Computed values

| Crystal | Case | Theory | Remark | BE(Zr 3d5/2) relative to E_vac of the surface prior to adsorption (single-line experimental calibration) [eV] |
|---|---|---|---|---|
| bare monoclinic ZrO2(-111) | surface Zr atom (bonded to 6 O, and to O of the adsorbate; 1.4 Å below the adsorbate-free surface's top heavy atom; one of 2 alike) beside reacted dicobalt hexacarbonyl tert-butylacetylene (rearranged), coverage 0.75 per nm² | PBEsol ΔSCF on r²SCAN+rVV10 geometries | its lab check passed, but had no case like this; its calibration, in a metal, may not carry over; other products may be lower; less sure for a transition metal in a compound | 186.50 |